{"compound": "CuI", "space_group": "F-43m", "system": "in tension along [110], other stresses relaxed", "method": "r²SCAN", "remark": "past the first instability in r2SCAN", "interatomic distance of the most elongated Cu-I neighbor pair at 17.5% strain in tension [angstrom]": 2.774, "interatomic distance of the most elongated Cu-I neighbor pair at 20% strain in tension [angstrom]": 2.811, "interatomic distance of the most elongated Cu-I neighbor pair at 22.5% strain in tension [angstrom]": 2.847, "interatomic distance of the most elongated Cu-I neighbor pair at 25% strain in tension [angstrom]": 2.885}